Simulation summary

V_O near the interface of an amorphous Al2O3 layer on bixbyite In2O3(001), at a depth of 0.1 Å in amorphous Al2O3 from interface 1, with 2 Al and 2 In nearest neighbors by HISS (remark: one site in one model; a nearby site is lower; a lower state of another sort isn't counted; includes a wider rearrangement of the stack; not converged with the cell's size; a lower structure may be missing; the same calculation in HSE06 missed its lab check) -> position of the +2/0 defect level above the bixbyite In2O3 valence band maximum 3.20 eV